Simulation summary

With r²SCAN+rVV10, we obtain for Ga₄HgSb₄Te in R3m a volume of 29.6 Å³/atom.
With r²SCAN, we obtain for Hf₅Sc in P6̄2m a volume of 22.5 Å³/atom.
With r²SCAN+rVV10, we obtain for CdAg₂SiTeSe₃ in Cm a volume of 26.5 Å³/atom.
Calculations on V₂Sm₂O₇ in Fd3̄m with r²SCAN+U yield a volume of 11.9 Å³/atom.